DFT results

tetragonal Ga2SbBi (space group #115) by HSEsol -> calculated highest occupied to lowest unoccupied eigenvalue gap 0.200 eV